DFT results

vdW-DF2 run on B2 ScRu (Pm-3m) finished: density of states within about 0.4 eV of the Fermi level = 0.827 states/eV per atom
r²SCAN+rVV10 run on Ti2Mo2Se5Te3 (P3m1, no. 156), (0001) plane strained biaxially by +3%, remaining dimensions unchanged finished: density of states within about 0.4 eV of the Fermi level = 0.323 states/eV per atom, energy relative to the unstrained cell = 21.05 meV/atom, mean in-plane stress, positive in tension = 4.636 GPa
HISS run on CuAgP (F-43m, no. 216) finished: density of states within about 0.4 eV of the Fermi level = 0.349 states/eV per atom, highest zone-centre vibration of the computed cell = 275.6 cm⁻¹, energy of mixing from Cu2P and Ag2P in the Fm-3m structure = 80.62 meV/atom
LDA run on Fe6CoNi2Pd3 (C2/m, no. 12) finished: density of states within about 0.4 eV of the Fermi level = 1.004 states/eV per atom, spin polarisation near the Fermi level = -29.44 %, largest spin moment on one atom = 2.606 μB
PBEsol run on W4Nb7Mo (I4/mmm, no. 139) finished: density of states within about 0.4 eV of the Fermi level = 0.805 states/eV per atom
r²SCAN+SOC run on HfRuSb (F-43m) finished: density of states within about 0.4 eV of the Fermi level = 0.998 states/eV per atom
PBEsol run on Ta5NbRu2 (I4/mmm, no. 139) finished: density of states within about 0.4 eV of the Fermi level = 0.581 states/eV per atom, shear modulus (Hill average) = 96.91 GPa, Young's modulus (Hill average) = 256.2 GPa, highest zone-centre vibration of the computed cell = 239.4 cm⁻¹, energy of mixing from Ta3Ru and Nb3Ru in the P4/mmm structure = -8.782 meV/atom, Poisson's ratio (Hill average) = 0.322
HSEsol run on MgTi2O4 (Fd-3m) finished: density of states within about 0.4 eV of the Fermi level = 0.332 states/eV per atom
LDA run on BaPtAlIn (Cm, no. 8) (remark: doubtful) finished: density of states within about 0.4 eV of the Fermi level = 0.612 states/eV per atom
r2SCAN run on Pt3TeSSe4 (Cm, no. 8) finished: density of states within about 0.4 eV of the Fermi level = 0.230 states/eV per atom
LDA (VWN) run on TiMnAu4 (Cmmm, no. 65) finished: density of states within about 0.4 eV of the Fermi level = 0.502 states/eV per atom, spin polarisation near the Fermi level = 16.10 %, largest spin moment on one atom = 3.946 μB
PBEsol run on Ti4Co7Ni (P2/m, no. 10), pressure: 5 GPa finished: density of states within about 0.4 eV of the Fermi level = 1.343 states/eV per atom
PBEsol run on PtCo2NiGe2 (Pmm2, no. 25) finished: density of states within about 0.4 eV of the Fermi level = 0.947 states/eV per atom, spin polarisation near the Fermi level = -49.14 %, highest zone-centre vibration of the computed cell = 349.1 cm⁻¹, largest spin moment on one atom = 0.937 μB, energy of mixing from PtNi3Ge2 and PtCo3Ge2 in the P4mm structure = 13.97 meV/atom
OFR2 run on AgPtCuAl (Pmmm, no. 47) finished: density of states within about 0.4 eV of the Fermi level = 0.353 states/eV per atom
LDA (VWN) run on Nb2Se (P4/nmm, no. 129) finished: density of states within about 0.4 eV of the Fermi level = 0.616 states/eV per atom
vdW-DF3-opt1 run on Sn4Ge3PbSi2 (R3m, no. 160) finished: density of states within about 0.4 eV of the Fermi level = 0.143 states/eV per atom